The (001) face of orthorhombic Zn2Cu3 in Immm, no. 71 (6.7 Å thick layer) was studied in GGA-PBEsol (remark: doubtful: it includes the strain energy of another functional's geometry), where its surface energy equals 1.78 J/m².
Within PBE+D3(BJ), the (10-10) face of wurtzite CdO in P6_3mc, no. 186 (12.6 Å thick layer) (remark: doubtful: it includes the strain energy of another functional's geometry) is found to have a surface energy of 1.09 J/m². In the lab, CdO (Fm-3m) shows a mean surface energy of 0.5 J/m² (rough surface enthalpy from heat of dissolution of powder, heat of solution calorimetry).
The (001) surface of β-FeB in Pnma (8.0 Å film) was studied in GGA-PBE, where its surface energy equals 2.74 J/m².
The (001) face of C54-TiSi2 (8.5 Å thick layer) was studied in GGA-PBEsol, where its mean distance to the nearest neighbour equals 2.501 Å, its distance between the film's outermost nuclei equals 6.396 Å and its shortest distance between two atoms equals 2.477 Å.
Within DFT-LDA, the neutral V_Sb defect in rhombohedral SbFeO3 in R3m, no. 160 (calculated in a cell of 30 atoms) is found to have a net spin moment of the cell of 1 μB and a largest spin moment on one atom of 3.841 μB.
Within r2SCAN+D3(BJ), the Se_Cl defect in SiS2-type BeCl2 (x_Se = 5%) is found to have a net spin moment of the cell of 1 μB and a largest spin moment on one atom of 0.536 μB.
The (010) face of orthorhombic PbSr in Cmcm, no. 63 (12.2 Å thick layer) was studied in GGA-PBE (remark: doubtful: it includes the strain energy of another functional's geometry), where its surface energy equals 0.30 J/m².
Within WC, orthorhombic TaTiSi4 in F222, no. 22 is found to have a density of states within about 0.4 eV of the Fermi level of 0.275 states/eV per atom.
monoclinic Nb4S3Se4Te in Cm, no. 8 was studied in DFT-LDA, where its volume equals 21.0 Å³ per atom.
The (0001) face of hexagonal Cd3Sc in P6_3/mmc, no. 194 (4.8 Å thick layer) was studied in r²SCAN, where its mean distance to the nearest neighbour equals 2.969 Å, its distance between the film's outermost nuclei equals 2.896 Å and its shortest distance between two atoms equals 2.969 Å.
monoclinic NiPdGe2 in P2_1/m, no. 11 was studied in GGA-PBE, where its energy of formation equals -0.36 eV per atom.
Within GGA-PBEsol, cubic Co2BeSi in Fm-3m, no. 225 is found to have an energy of formation of -0.68 eV per atom.